| Formula | Space group | System | Method | Remark | Result | measured |
|---|---|---|---|---|---|---|
| neodymium iridium germanide NdIrGe2 | Immm, #71 | - | DFT-PBEsol | 4f moments left out | magnetic moment 0.00 μB per atom | - |
| Li2GeF6 | P42/mnm | - | DFT-r2SCAN | - | enthalpy of formation -2.97 eV atom⁻¹ | - |
| cesium palladium platinum sulfide CsPdPtS3 | C2/m, #12 | (001) surface | r²SCAN+rVV10 | - | surface energy σ 0.24 J m-2 | - |
| manganese copper arsenide Mn4Cu3As4 | Pm, #6 | - | DFT-r2SCAN | - | ρ 6.75 g cm⁻³; energy above the convex hull of competing phases 54 meV/atom; cohesive energy (E_coh) 3.55 eV atom⁻¹; density of states at the Fermi energy 0.29 per eV per atom | - |
| (110) intermetallic CaYPt2 surface | Fm-3m, #225 | - | DFT-r2SCAN | - | work function φ 3.01 eV | - |
| MgZn2(CO3)3 | C2/c | - | r²SCAN+rVV10 | - | average volume per atom 9.2 Å3/atom | - |
| As-doped ZnTe (10^16.75 cm⁻³) grown at 750 °C with an anion share of 0.55 | - | - | VASP (PBEsol with hybrid band edges) | - | log₁₀ of the hole density in cm⁻³ 16.81; acceptor binding energy 0.0495 eV; log₁₀ of the concentration of compensating charges in cm⁻³ 12.21; thermodynamic supersaturation -0.686 eV | - |
| Pt on Ru(0001) at 5000 Pa and 300 °C | - | - | RPBE | - | lowest ΔE for place exchange with the second layer 0.93 eV; O + H reaction barrier 0.73 eV; ΔE‡(OH + H) 0.31 eV | - |
| CuZnS2 | P-4m2 | - | DFT-r2SCAN | - | ρ 4.36 g cm⁻³; energy above the convex hull of competing phases 21 meV/atom; cohesive energy (E_coh) 3.44 eV atom⁻¹; density of states at the Fermi energy 0.44 per eV per atom | - |
| Li-doped ZnO (10^15.5 cm⁻³) grown at 1050 °C with an anion share of 1 | - | - | Our DFT code (r²SCAN) | - | position of the Fermi level at 300 K 0.258 eV; acceptor binding energy 0.234 eV; common logarithm of the solubility per cubic centimeter 20.90; thermodynamic supersaturation -2.06 eV | - |
| MgZrSb2O8 | P2 | - | DFT-HSE06 | - | theoretical band gap 4.68 eV | - |
| rutile chromium(IV) oxide | P42/mnm, #136 | - | DFT-r2SCAN | - | max. atomic moment 1.83 Bohr magnetons; magnetisation μ0M 0.83 T; abs((N_↑ − N_↓)/(N_↑ + N_↓)) at EF 100 %; magnetic energy difference ΔE = E_other − EFM (lowest-energy other order) 49 meV per magnetic atom | saturation magnetisation = 0.628 T (approximate value) |
| (001) intermetallic YThAu2 surface | Amm2, #38 | - | DFT-r2SCAN | - | surface energy σ 1.03 J m-2 | - |
| lead cadmium oxide PbCdO3 | R3c, #161 | - | r²SCAN+rVV10 | - | average volume per atom 13.6 Å3/atom | - |
| (100) AuOF surface | C2/c, #15 | - | band alignment in G0W0 (on r²SCAN's bands) | - | quasiparticle ionisation energy (IE) from G_0W_0 9.60 eV; EA (G0W0) 6.84 eV | - |
| intermetallic BaAu2 | P6/mmm, #191 | - | DFT-PBE | - | enthalpy of formation -0.76 eV atom⁻¹ | - |